We ran r²SCAN on TlCdF3 (thallium cadmium fluoride) in R3c and found that its mean Bader charge (Tl) is 0.89 e, its mean Bader charge (Cd) is 1.50 e and its mean Bader charge (F) is -0.79 e. When Mg3Pd12Bi in P4/mmm is calculated with r²SCAN, the mean Bader charge (Mg) is 1.62 e, the mean Bader charge (Pd) is -0.47 e and the mean Bader charge (Bi) is 0.73 e. When Mg4AuIn2 in I4/mmm is calculated with r²SCAN, the mean Bader charge (Mg) is 1.48 e, the mean Bader charge (Au) is -3.31 e and the mean Bader charge (In) is -1.31 e. When Sr12Zn5In in Immm is calculated with r²SCAN, the mean Bader charge (Sr) is 1.00 e, the mean Bader charge (Zn) is -1.85 e and the mean Bader charge (In) is -2.76 e. When Ca2Au4Al3Sn in P-4m2 is calculated with r²SCAN, the mean Bader charge (Ca) is 1.45 e, the mean Bader charge (Au) is -1.96 e, the mean Bader charge (Al) is 1.58 e and the mean Bader charge (Sn) is 0.18 e. We ran r2SCAN+rVV10 on Rb3Sm3US8 in R-3m and found that its mean Bader charge (Rb) is 0.82 e, its mean Bader charge (Sm) is 1.96 e, its mean Bader charge (U) is 2.13 e and its mean Bader charge (S) is -1.31 e. When UNpSbN2 in I4mm is calculated with r²SCAN, the mean Bader charge (U) is 2.14 e, the mean Bader charge (Np) is 1.93 e, the mean Bader charge (Sb) is -1.10 e and the mean Bader charge (N) is -1.49 e. When Ag2V2O7 in C2/m is calculated with r²SCAN, the mean Bader charge (Ag) is 1.13 e, the mean Bader charge (V) is 2.27 e and the mean Bader charge (O) is -0.97 e. When (NH4)2CdNi(SCN)6 in P2_1/c is calculated with r2SCAN+rVV10, the mean Bader charge (Cd) is 1.02 e, the mean Bader charge (Ni) is 1.42 e, the mean Bader charge (C) is 0.58 e, the mean Bader charge (N) is -1.31 e, the mean Bader charge (H) is 0.49 e and the mean Bader charge (S) is 0.12 e. When monoclinic CoSb2 in P21/c is calculated with r²SCAN, the mean Bader charge (Co) is -0.22 e and the mean Bader charge (Sb) is 0.11 e. When C3H9Cl3MnN2O2 in Pca21 is calculated with r2SCAN+U+rVV10, the mean Bader charge (N) is -1.34 e, the mean Bader charge (H) is 0.45 e, the mean Bader charge (Mn) is 1.51 e, the mean Bader charge (C) is 0.65 e, the mean Bader charge (O) is -1.26 e and the mean Bader charge (Cl) is -0.76 e. When Ca6SbO8 in Fm-3m is calculated with r²SCAN, the mean Bader charge (Ca) is 1.55 e, the mean Bader charge (Sb) is 2.36 e and the mean Bader charge (O) is -1.46 e. We ran r²SCAN on HfNbZn2 in P4/mmm and found that its mean Bader charge (Hf) is 1.20 e, its mean Bader charge (Nb) is 0.32 e and its mean Bader charge (Zn) is -0.76 e. We ran r²SCAN on LaCuSb in P-6m2 and found that its mean Bader charge (La) is 1.51 e, its mean Bader charge (Cu) is -0.50 e and its mean Bader charge (Sb) is -1.01 e. We ran r²SCAN on Sr3Mg4Ge4 in Immm and found that its mean Bader charge (Sr) is 1.31 e, its mean Bader charge (Mg) is 1.46 e and its mean Bader charge (Ge) is -2.44 e. When BaEuMgSb2 in Cmc21 is calculated with r2SCAN+rVV10, the mean Bader charge (Ba) is 1.33 e, the mean Bader charge (Eu) is 1.25 e, the mean Bader charge (Mg) is 1.50 e and the mean Bader charge (Sb) is -2.04 e.